First-principles data

ωB97X-D3(BJ) predicts that the first-order saddle point on the gas-phase protolysis pathway from WO(NH$_2$)$_2$Cl$_2$ + NH$_3$ to WO(NH$_2$)$_3$Cl + HCl (reaction path with spin multiplicity 1) has a magnitude of the imaginary frequency of 314 cm-1 and a total Hirshfeld charge on the first reactant's atoms of -0.07 e. ωB97X-D3(BJ) predicts that the first-order saddle point on the gas-phase protolysis pathway from SiH$_3$F + H$_2$ to SiH$_4$ + HF (reaction path with spin multiplicity 1) has a magnitude of the imaginary frequency of 1151 cm-1, a Si-H distance (additional bond between the two reactants) of 1.80 Å, a Si-H Mayer bond order (additional bond between the two reactants) of 0.20 and a total Hirshfeld charge on the first reactant's atoms of -0.09 e. ωB97X-D3(BJ) predicts that the transition structure for formation of WO(CH$_3$)$_2$Cl$_2$ and Al(CH$_3$)$_2$Cl via gas-phase ligand exchange of WO(CH$_3$)Cl$_3$ with Al(CH$_3$)$_3$ (S = 0 pathway, step 2 of 2) has a magnitude of the imaginary frequency of 68 cm-1 and a total Hirshfeld charge on the first reactant's atoms of -0.06 e. ωB97X-D3(BJ) gives the transition state of the gas-phase ligand exchange Rh(acac)(cod) + Al(CH3)2Cl → Rh(cod)Cl + Al(acac)(CH3)2 (singlet path, step 2 of 2; acac: acetylacetonate, cod: 1,5-cyclooctadiene) a magnitude of the imaginary frequency of 104 cm-1 and a total Hirshfeld charge on the first reactant's atoms of 0.25 e. ωB97X-D3(BJ) gives the transition state of the gas-phase abstraction Ru(chd)(CO)3 + Br → Ru(cyclo[CH2CHCHCHCHCH])(CO)3 + HBr (doublet path; chd: 1,3-cyclohexadiene) a magnitude of the imaginary frequency of 362 cm-1, a total Hirshfeld charge on the first reactant's atoms of 0.25 e and a net spin population on the first reactant's atoms of 0.74. ωB97X-D3(BJ) gives the transition state of the gas-phase silylation IrCl(CO)3 + SiHCl3 → Ir(SiCl3)(CO)3 + HCl (singlet path, step 2 of 2) a magnitude of the imaginary frequency of 590 cm-1, a Ir-H distance (additional bond between the two reactants) of 1.84 Å, a Ir-H Mayer bond order (additional bond between the two reactants) of 0.29 and a total Hirshfeld charge on the first reactant's atoms of 0.06 e. B3LYP-D4/C-PCM predicts that the transition state in the aqueous cleavage of the Sn-N bond of Sn(OH)3-NHSn(OH)3 (a cluster model of the oxidised surface of a nitride of Sn) by OH⁻ (3 further explicit waters, etchant at 1 mol/L, hydrolysis; at this point: Sn-N breaks) has a magnitude of the imaginary frequency of 103 cm-1. ωB97X-D3(BJ) gives the transition state of the gas-phase ligand exchange SiH(N(CH3)2)3 + Al(CH3)3 → SiH(CH3)(N(CH3)2)2 + Al(N(CH3)2)(CH3)2 (reaction path with spin multiplicity 1) a magnitude of the imaginary frequency of 104 cm-1 and a total Hirshfeld charge on the first reactant's atoms of -0.09 e. ωB97X-D3(BJ) predicts that the transition state of the gas-phase ligand exchange Ni(acac)2 + SiCl4 → Ni(acac)Cl + SiCl3OC(CH3)(CHC(CH3)(O)) (triplet path, step 1 of 2; acac: acetylacetonate) has a magnitude of the imaginary frequency of 94 cm-1, a total Hirshfeld charge on the first reactant's atoms of 0.02 e and a net spin population on the first reactant's atoms of 1.96. ωB97X-D3(BJ) predicts that the transition state of the gas-phase silylation Cu(dmap)2 + SiHCl3 → Cu(SiCl3)(dmap) + Hdmap (doublet path, step 2 of 2; Hdmap: 1-dimethylamino-2-propanol, dmap: 1-dimethylamino-2-propoxide) has a magnitude of the imaginary frequency of 52 cm-1, a total Hirshfeld charge on the first reactant's atoms of 0.45 e and a net spin population on the first reactant's atoms of 1.00. ωB97X-D3(BJ) predicts that the transition structure for formation of Sn(C$_2$H$_5$)$_2$(CH$_3$)$_2$ and Zn(C$_2$H$_5$)(CH$_3$) via gas-phase ligand exchange of Sn(C$_2$H$_5$)(CH$_3$)$_3$ with Zn(C$_2$H$_5$)$_2$ (reaction path with spin multiplicity 1) has a magnitude of the imaginary frequency of 179 cm-1, a Sn-Zn distance (additional bond between the two reactants) of 2.64 Å, a Sn-Zn Mayer bond order (additional bond between the two reactants) of 0.23 and a total Hirshfeld charge on the first reactant's atoms of 0.00 e. ωB97X-D3(BJ) predicts that the transition state of the gas-phase protolysis Ru(C2H5)Cp(CO)2 + CH3CH2OH → Ru(CH3CH2O)Cp(CO)2 + C2H6 (reaction path with spin multiplicity 1) has a magnitude of the imaginary frequency of 1037 cm-1, a Ru-H distance (additional bond between the two reactants) of 1.86 Å, a Ru-H Mayer bond order (additional bond between the two reactants) of 0.18 and a total Hirshfeld charge on the first reactant's atoms of 0.19 e. ωB97X-D3(BJ) gives the first-order saddle point on the gas-phase protolysis pathway from TaF$_5$ + HBr to TaBrF$_4$ + HF (reaction path with spin multiplicity 1) a magnitude of the imaginary frequency of 674 cm-1 and a total Hirshfeld charge on the first reactant's atoms of -0.08 e. ωB97X-D3(BJ) gives the transition state of the gas-phase ligand exchange Rh(C2H4)2(acac) + GeH4 → RhH(C2H4)2 + GeH3OC(CH3)(CHC(CH3)(O)) (singlet path, step 1 of 2; acac: acetylacetonate) a magnitude of the imaginary frequency of 107 cm-1, a Rh-Ge distance (additional bond between the two reactants) of 2.63 Å, a Rh-Ge Mayer bond order (additional bond between the two reactants) of 0.47 and a total Hirshfeld charge on the first reactant's atoms of 0.04 e. ωB97X-D3(BJ) gives the first-order saddle point on the gas-phase protolysis pathway from Ga(C$_2$H$_5$)$_2$(NH$_2$) + NH$_3$ to Ga(C$_2$H$_5$)(NH$_2$)$_2$ + C$_2$H$_6$ (reaction path with spin multiplicity 1) a magnitude of the imaginary frequency of 1588 cm-1, a Ga-H distance (additional bond between the two reactants) of 1.87 Å, a Ga-H Mayer bond order (additional bond between the two reactants) of 0.15 and a total Hirshfeld charge on the first reactant's atoms of -0.01 e. ωB97X-D3(BJ) predicts that the first-order saddle point on the gas-phase protolysis pathway from Ta(CH$_3$O)$_5$ + HI to Ta(CH$_3$O)$_4$I + CH$_3$OH (reaction path with spin multiplicity 1) has a magnitude of the imaginary frequency of 85 cm-1 and a total Hirshfeld charge on the first reactant's atoms of 0.06 e. B3LYP-D4/C-PCM gives third transition state, F⁻(aq) cleavage of Y-O in YF$_2$(H$_2$O)-OY(OH)$_2$(H$_2$O) (cluster model of Y$_2$O$_3$) (3 further explicit waters, etchant at 1 mol/L, a path on which the metal first binds the new group; at this point: Y-O breaks) a magnitude of the imaginary frequency of 73 cm-1. ωB97X-V predicts that the protolysis transition state (WF$_6$ + CH$_3$C(O)OH → W(CH$_3$C(O)O)F$_5$ + HF, gas phase) (reaction path with spin multiplicity 1) has a magnitude of the imaginary frequency of 104 cm-1 and a total Hirshfeld charge on the first reactant's atoms of -0.13 e. ωB97X-D3(BJ) gives the transition state of the gas-phase protolysis TaBr5 + CH3CH2OH → Ta(CH3CH2O)Br4 + HBr (singlet path) a magnitude of the imaginary frequency of 701 cm-1 and a total Hirshfeld charge on the first reactant's atoms of -0.06 e. ωB97X-D3(BJ) predicts that the transition state of the gas-phase abstraction Al(CH3)2Cl + F → Al(CH2)(CH3)Cl + HF (doublet path) has a magnitude of the imaginary frequency of 319 cm-1, a Al-F distance (additional bond between the two reactants) of 1.97 Å, a Al-F Mayer bond order (additional bond between the two reactants) of 0.44, a total Hirshfeld charge on the first reactant's atoms of 0.11 e and a net spin population on the first reactant's atoms of 0.94. ωB97X-D3(BJ) predicts that the transition state of the gas-phase reaction Ru(cymene) + C6H5OH → RuH(OC6H5)(cymene) (triplet path; second reactant: a molecular model of a phenolic hydroxyl; surface modeled: an oxidised carbon mask, or a resist; cymene: p-cymene) (remark: another of the model's groups binds in the highest saddle, which may lie too low) has a magnitude of the imaginary frequency of 1038 cm-1, a Ru-C distance (shorter additional bond between the two reactants) of 2.28 Å, a Ru-C Mayer bond order (shorter additional bond between the two reactants) of 0.40, a Ru-C distance (longer additional bond between the two reactants) of 2.30 Å, a Ru-C Mayer bond order (longer additional bond between the two reactants) of 0.32 and a total Hirshfeld charge on the first reactant's atoms of 0.25 e.